Simulation summary

crystal  space group  method  result  observed
C₁₀Br₂₂  P1̄, No. 2  r²SCAN+D3(BJ)  νH 0.297  -
spinel nickel germanate  -  r²SCAN  νH 0.315; isotropic aggregate VP 7.366 km/s; transverse acoustic velocity vT in polycrystalline form 3.829 km/s; θD from the mean sound velocity 593.6 K  longitudinal speed of sound 7.14 km/s (spinel, polycrystal), transverse speed of sound 3.93 km/s (spinel, polycrystal)